We ran r²SCAN on PtRb2O2 in #139 and found that its DOS effective mass md* of the conduction band is 19 m_0, its effective density of states for electrons at T = 300 K is 2.1e+21 per cm³, its spacing of the two lowest conduction bands in the spin channel of the CBM is 0.00 eV, its mh* is 10 m_0, its hole density-of-states effective mass is 13 m_0 and its effective density of states in the valence band at 300 K is 1.1e+21 per cm³.